Simulation summary

When SiH2N(C(CH3)(NCH3))(CH3) adsorbed on Ru(10-11) is calculated with r2SCAN+rVV10//rev-vdW-DF2 (remark: the same calculation in rev-vdW-DF2 missed its lab check; some starts fell apart, so it may be short-lived), the formation energy relative to CH₄(g), NH₃(g), SiH₄(g) and H₂(g) is 0.53 eV.
We ran r2SCAN+rVV10//rev-vdW-DF2 on the CH₃CC(O)CCHCHC/Ir(111) adsorption system (remark: the same calculation in rev-vdW-DF2 missed its lab check) and found that its ΔE_form with CH₄, H₂O and H₂ gases as the energy reference is 7.75 eV.
We ran optB88-vdW//rev-vdW-DF2 on the CH₃CH₂C(C)O/Mo(321) adsorption system (remark: the same calculation in rev-vdW-DF2 missed its lab check) and found that its ΔE_form with CH₄, H₂O and H₂ gases as the energy reference is 1.62 eV.
When an interstitially incorporated N₂ molecule in underdense amorphous InGaZnO₄ (density 4.75 g cm⁻³) (site next to a void, relaxing at q = 0 to an N₂ molecule with no N–metal bonds, Fermi level at the CBM, referenced to gas-phase N₂) is calculated with r²SCAN (remark: a learned potential made the glass; not checked against measurements; without dispersion; one site in one model), the E_f (q = 0) is -0.17 eV.
When NH₂(ad) on a Rh(111) slab preloaded with 1.9 C5H4Et groups per nm² (simulation cell of 1.57 nm² in the surface plane) is calculated with rev-vdW-DF2 (remark: this method missed its lab check on clean surfaces), the formation energy with NH₃(g) and H₂(g) as reference states is -0.23 eV.
We ran RPBE//rev-vdW-DF2 on adsorbed Al(CH₃CH(CH₂)CH₃)F on NiAl(110) with mixed Al/Ni termination (remark: the same calculation in rev-vdW-DF2 missed its lab check) and found that its formation energy relative to Al(s), CH₄(g), HF(g) and H₂(g) is 1.11 eV.
We ran r2SCAN+rVV10//rev-vdW-DF2 on SiHOC(CH₃)(CHC(CH₃)(O)) on NiSi₂(111), Si termination (remark: the same calculation in rev-vdW-DF2 missed its lab check) and found that its formation energy relative to CH₄(g), H₂O(g), SiH₄(g) and H₂(g) is 3.64 eV.
When SiF₂CH₃ on Ru/Si-terminated RuSi(110) (CsCl prototype) is calculated with r2SCAN+rVV10//rev-vdW-DF2 (remark: the same calculation in rev-vdW-DF2 missed its lab check), the formation energy relative to CH₄(g), SiH₄(g), HF(g) and H₂(g) is -3.58 eV.